Calculated properties

Within r²SCAN+D3(BJ), SnGeO₃ (space group C2/m) ((001) biaxial strain, ε = -1.5%) is found to have a volume per atom of 13.5 A^3/atom. Within DFT-PBEsol, Zr3Ta5C8 (space group R-3m) (+0.8% uniaxial strain along [0001]) is found to have a volume per atom of 11.6 A^3/atom.